* Bi2O2Te (I4/mmm), (112) surface: r2SCAN+rVV10 γ_surf 0.60 J m⁻²